Computed values

BN in P-6m2 | LDA (VWN) (remark: doubtful: it includes the strain energy of another functional's geometry) | energy relative to the P63/mmc phase -2.12 meV atom⁻¹
diamond (C) | AIREBO (force field) (remark: doubtful: it includes the strain energy of another functional's geometry) | energy relative to the P63/mmc phase -3.54 meV atom⁻¹
wurtzite GeC in P6₃mc, #186, started as wurtzite | GFN1-xTB (tight binding) | energy relative to the P63/mmc phase -140.1 meV atom⁻¹
rock-salt HfN in Fm-3m | DFT-LDA (remark: doubtful: it includes the strain energy of another functional's geometry) | energy relative to the P63/mmc phase -29.02 meV atom⁻¹
PtSb in P6₃/mmc, #194, started as wurtzite | PET-MAD-S 1.6 (machine-learned potential) | energy relative to the P63/mmc phase 214.3 meV atom⁻¹
rock-salt GaTe | DFT (PBE) (remark: doubtful: it includes the strain energy of another functional's geometry) | energy relative to the P63/mmc phase 139.1 meV atom⁻¹
δ′-NbN, started as NiAs type | r2SCAN meta-GGA (remark: doubtful: it includes the strain energy of another functional's geometry) | energy relative to the P63/mmc phase 165.7 meV atom⁻¹